tetragonal Ti2NiPdCu2In2 (P-4m2, tetragonal) | r²SCAN | Ti 3d electron count per atom (filled states) 2.9 | titanium 3d band centre (filled states only, Fermi level at zero) -1.87 eV | Ni 3d electron count per atom (filled states) 8.9 | nickel 3d band centre (filled states only, Fermi level at zero) -1.94 eV | Pd 4d electron count per atom (filled states) 9.3 | palladium 4d band centre (filled states only, Fermi level at zero) -3.69 eV
orthorhombic CaNbO3 | r²SCAN | Nb 4d electron count per atom (filled states) 3.0 | niobium 4d band centre (filled states only, Fermi level at zero) -5.55 eV | O 2p electron count per atom (filled states) 5.0 | oxygen 2p band centre (filled states only, Fermi level at zero) -6.20 eV
Sc6RuSn2 (P-62m) | r²SCAN | Sn 5p electron count per atom (filled states) 3.5 | tin 5p band centre (filled states only, Fermi level at zero) -2.28 eV
orthorhombic ordered ZnSn0.5Si0.5N2 (Pmn21, orthorhombic) | r²SCAN | Si 3p electron count per atom (filled states) 1.1 | centroid of the occupied Si 3p PDOS (E_VBM = 0) -4.69 eV | N 2p electron count per atom (filled states) 4.6 | centroid of the occupied N 2p PDOS (E_VBM = 0) -3.26 eV
orthorhombic AgCrTiSe4 (Ima2, orthorhombic) | r²SCAN | Ag 4d electron count per atom (filled states) 9.8 | centroid of the occupied Ag 4d PDOS (E_VBM = 0) -3.99 eV | Cr 3d electron count per atom (filled states) 4.7 | centroid of the occupied Cr 3d PDOS (E_VBM = 0) -2.41 eV | Ti 3d electron count per atom (filled states) 2.6 | centroid of the occupied Ti 3d PDOS (E_VBM = 0) -2.99 eV
monoclinic C28H18Br4CuF2N2O2 (C2, monoclinic) | r2SCAN+rVV10 | N 2p electron count per atom (filled states) 3.5 | centroid of the occupied N 2p PDOS (E_VBM = 0) -4.97 eV | H 1s electron count per atom (filled states) 0.7 | centroid of the occupied H 1s PDOS (E_VBM = 0) -6.27 eV | Cu 3d electron count per atom (filled states) 9.3 | centroid of the occupied Cu 3d PDOS (E_VBM = 0) -2.32 eV
monoclinic La6Rh3Pd (P21/m, monoclinic) | r²SCAN | Pd 4d electron count per atom (filled states) 9.3 | palladium 4d band centre (filled states only, Fermi level at zero) -3.26 eV
K3Pb2NpSe6 (C2/m) | r2SCAN+rVV10 | K 3p electron count per atom (filled states) 6.0 | potassium 3p band centre (filled states only, Fermi level at zero) -13.46 eV | Pb 6s electron count per atom (filled states) 1.9 | lead 6s band centre (filled states only, Fermi level at zero) -6.84 eV | Pb 6p electron count per atom (filled states) 1.6 | Np 6d electron count per atom (filled states) 2.4